Simulation summary

ZrMoB2 (Amm2, No. 38); r2SCAN; cell volume per atom: 11.7 Å³ per atom
Sc2BiAs (P63/mmc, No. 194); r2SCAN; cell volume per atom: 23.7 Å³ per atom
La2YBi3Te2 (I4/mmm, No. 139); r2SCAN; cell volume per atom: 33.1 Å³ per atom
InSiS (R-3m); HSE06; cell volume per atom: 26.1 Å³ per atom